{"compound": "amorphous Ga-Zn oxide (Ga:Zn = 1:1)", "system": "Zn atom (neighbours O at 1.88, 1.95, 2.03 and 2.10 Å; nearest metal Zn at 2.88 Å), defect-free, quenched sample 8", "method": "LAK ΔSCF on r2SCAN geometries", "remark": "not checked against measurements; a learned potential made the glass", "Zn 2p XPS binding energy shift vs. the mean over Zn atoms in the defect-free film [eV]": -0.04}
{"compound": "MgZn3Se4", "space_group": "P-43m", "system": "Au on Mg's site, an ordered alloy", "method": "DFT-HSE06", "remark": "spin-orbit coupling matters here, and is left out; less sure for a partly filled d or f shell; the host's gap may be too narrow", "(+/0) charge transition level above the VBM [eV]": 0.37, "(+/0) charge transition level below the CBM [eV]": 2.27, "(0/-) charge transition level above the VBM [eV]": 0.91, "(0/-) charge transition level below the CBM [eV]": 1.73}
{"compound": "a-ZrO2 on a-SiO2", "system": "O atom (bonded to 1 Si at 1.64 Å and 2 Zr at 2.13 to 2.23 Å; 4.9 Å from the defect's centre; 0.1 Å into the amorphous ZrO2 from the interface) at an O vacancy (charge +1; spin moment 1 μB; 2.8 Å into the amorphous ZrO2 from the interface) in a stack", "method": "PBEsol ΔSCF on HSE06 geometries", "remark": "atoms' shifts narrowly missed their lab check; one small model of the interface; includes a wider rearrangement of the stack; atoms move off their sites", "O 1s core-level shift in the initial-state approximation, with respect to the same atom in the absence of the defect [eV]": 1.00, "final-state component of the O 1s CLS vs. the same atom in the defect-free cell [eV]": -0.16}
{"compound": "otherwise hydrogen-covered silicon (110) face", "system": "band of the Si-H stretch of SiH bonded to Ge and two Si (one mode per cell) beside the reacting site before the step BH3(g) → BH2* + H* (at two bonded surface atoms (bare Ge and bare Ge)), computational cell 1.3 nm² in area", "method": "rev-vdW-DF2", "average length of the bonds undergoing the stretching vibration [Å]": 1.511}
{"compound": "an extra Br atom in amorphous Ta36Si14N50", "system": "in one cell, at the highest saddle of the easiest endless path, with nearby atoms Si 2.30, Ta 2.48, N 2.53, Ta 2.60, N 2.63, Ta 2.70, Ta 3.01 Å away, without zero-point energy", "method": "RPBE on rescaled r2SCAN geometries", "remark": "not checked against measurements; a most stable site has a host atom moved to another place, and a lower one may have been missed; for H in metallic glasses such barriers are mostly above the measured ones; a learned potential made the glass", "activation energy for diffusion Q_d [eV]": 4.22}
{"compound": "a-Ga-Zn-O (cation ratio Ga:Zn = 2:1)", "system": "Ga atom (bonded to 4 O; 3.67 Å from the defect) at an O vacancy (charge 0; the missing O was bonded to 2 Ga and 1 Zn; nearest metals Ga at 1.5 Å, Ga at 1.7 Å, Zn at 2.6 Å, Zn at 3.2 Å and Ga at 3.6 Å)", "method": "DFT-r2SCAN", "remark": "not checked against measurements; a learned potential made the glass; with the core hole its sign may differ", "initial-state Ga 1s core-level binding energy shift relative to the Ga average in the defect-free film [eV]": 0.31, "initial-state ΔBE(Ga 1s) vs. the same atom without the defect [eV]": 0.02}
{"compound": "cubic gallium(III) antimonide", "system": "manganese atom occupying a gallium lattice site (Mn_Ga), charge state -1, 5 unpaired electrons, free-carrier scattering neglected", "method": "r2SCAN + T-matrix and Boltzmann transport", "remark": "this method missed its lab check on dopants that give free carriers; the defect's scattering is probably a little low; leaves out scattering by the defect's spin or reorientation", "threshold defect concentration (10% decrease in lattice thermal conductivity κ_lat, 300 K) [cm^-3]": 1.2e+19, "threshold defect concentration (50% decrease in lattice thermal conductivity κ_lat, 300 K) [cm^-3]": 2e+20}
{"compound": "the aqueous oxidation of the Si-Si bond of Si(OH)3-SiH(SiH3)2 (a cluster model of silicon) by H2O2", "system": "3 further explicit waters, etchant at 1 mol/L, multistep oxidation", "method": "PBE0-D3(BJ)/SMD//B3LYP-D4", "remark": "this method missed its lab check", "Δ‡G at 25 °C (greatest increase from the reactants or any preceding local minimum) [kJ mol⁻¹]": 88.0, "log₁₀(k_TST/s⁻¹) per bond (25 °C, [etchant] = 1 M)": -2.6}
{"compound": "reactant complex of the gas-phase insertion WH2Cp2 + GeH2 → WH(GeH3)Cp2", "system": "2S+1 = 1", "method": "ωB97X-D3(BJ)", "W–H distance (bond broken in the reaction) [Å]": 1.75, "Mayer bond order for the tungsten–hydrogen bond that undergoes cleavage in the reaction": 0.63, "W–Ge distance (bond formed in the reaction) [Å]": 3.06, "Mayer bond order of the new W–Ge bond made by the reaction": 0.49, "Ge–H distance (bond formed in the reaction) [Å]": 1.90, "Mayer bond order of the new Ge–H bond made by the reaction": 0.27}
{"compound": "amorphous In-Ga-Zn oxide (In:Ga:Zn = 2:3:1)", "system": "O atom (bonded to 2 In and 2 Ga; 3.30 Å from the defect) at interstitial H (charge -1; as a hydroxyl; nearest metals Zn at 2.4 Å, In at 2.5 Å, In at 2.5 Å, Ga at 2.7 Å and Ga at 2.7 Å)", "method": "LAK on r2SCAN geometries", "remark": "such values missed their lab check; a learned potential made the glass; metals trap two of the electrons, and in HSE06 such forms are almost never as stable as charge +1", "¹⁷O quadrupolar coupling constant C_Q [MHz]": 2.33}
{"compound": "a-In-Zn-O (cation ratio In:Zn = 2:1)", "system": "O atom (bonded to 3 In; 2.74 Å from the defect) at interstitial H (charge -1; as H on metal; nearest metals Zn at 1.6 Å, Zn at 1.8 Å, Zn at 2.9 Å, In at 2.9 Å and In at 3.1 Å)", "method": "DFT-r2SCAN", "remark": "such values missed their lab check; a learned potential made the glass; usually not the lowest form at this charge", "¹⁷O quadrupolar coupling constant C_Q [MHz]": -2.77, "EFG asymmetry parameter η": 0.81}
{"compound": "alpha-phase Al2O3 with a clean exposed (1-102) plane", "system": "ordered monolayer of the alcohol C10H5F17O (R-OH → RO* + H*, R = 1H,1H,2H,2H-perfluorodecyl, H* on a surface anion), 2.74 molecules per square nanometre, with 2 in the computational cell", "method": "r2SCAN+rVV10 on rev-vdW-DF2 geometries", "remark": "this kind of calculation missed its lab check; such changes were mostly too negative", "ΔWF upon coating (vacuum-level offset, band bending not included) [eV]": 0.34}